cubic In$_{2}$Au [Fm-3m] by DFT-LDA (remark: without LO-TO splitting) => highest-frequency Γ mode without LO–TO splitting 129 cm^-1
monoclinic SnCdCu$_{2}$S$_{2}$Se$_{2}$ [C2] by MACE-MPA-0 (machine-learned potential) => E$_{f}$ -0.40 eV/atom